According to r2SCAN meta-GGA, the (011) surface of Au-Ga compound AuGa (Pnma) has a workfunction of 4.37 eV.
According to r2SCAN meta-GGA, the (112) surface of CaPtZn (Pnma) has a workfunction of 3.48 eV.
At the DFT (PBE) level, the (0001) surface of NaW4P5 (sodium tungsten phosphide) (P63/mmc) shows a workfunction of 1.81 eV.
At the r2SCAN meta-GGA level, the (10-10) surface of Ir6Sn5B2 (iridium tin boride) (P-62m) shows a workfunction of 4.65 eV.
At the DFT (PBE) level, the (221) surface of Li-La compound LiLa3 (Pm-3m) shows a workfunction of 2.92 eV.
At the r2SCAN+rVV10 level, the (101) surface of YRhSi (Pnma) shows a workfunction of 2.97 eV.
At the r2SCAN meta-GGA level, the (110) surface of BeZnAl6As8 (F-43m) shows a workfunction of 5.36 eV.
At the r2SCAN+rVV10 level, a (041)-oriented MAB phase Mo2AlB2 surface shows a workfunction of 4.63 eV.
At the DFT (PBE) level, a (100)-oriented rock-salt scandium antimonide surface (Fm-3m) shows a workfunction of 4.26 eV.
According to r2SCAN+rVV10, the (111) surface of Y-Pt compound YPt (Pm-3m) has a workfunction of 3.29 eV.
At the r2SCAN meta-GGA level, the (110) surface of Pd-Bi compound PdBi (Cmcm) shows a workfunction of 4.17 eV.
At the DFT (PBE) level, the (110) surface of Ti2Os (I4/mmm) shows a workfunction of 4.30 eV.
At the r2SCAN meta-GGA level, the (010) surface of CaPdH (Cmcm) shows a workfunction of 2.50 eV.
At the r2SCAN+rVV10 level, the (312) surface of PdPb2 (I4/mcm) shows a workfunction of 4.10 eV.
At the r2SCAN+rVV10 level, the (110) surface of K3Ir4Ge4 (potassium iridium germanide) (I-43m) shows a workfunction of 2.51 eV.
According to r2SCAN+rVV10, a (10-11)-oriented ψ-Au3In2 surface has a workfunction of 4.43 eV.
At the DFT (PBE) level, the (100) surface of B2 HfRu (Pm-3m) shows a workfunction of 3.41 eV.
According to r2SCAN meta-GGA, the (10-10) surface of Sr-Rh compound SrRh2 (P63/mmc) has a workfunction of 2.53 eV.
At the r2SCAN meta-GGA level, the (112) surface of Ac-Pt-Pb compound AcPt2Pb2 (P4/nmm) shows a workfunction of 3.62 eV.